{"formula": "YMg2Ge2(102) surface", "sg": "P4/mmm", "xc": "DFT (r2SCAN)", "surface energy σ [J/m2]": 0.9}